tetragonal tristrontium aluminate (001) [I4/mmm] was studied in DFT (r2SCAN), where its E_vac − E_VBM equals 3.66 eV.
orthorhombic SrBiO2Br (010) [Cmcm] was studied in r2SCAN+rVV10, where its E_vac − E_VBM equals 6.34 eV.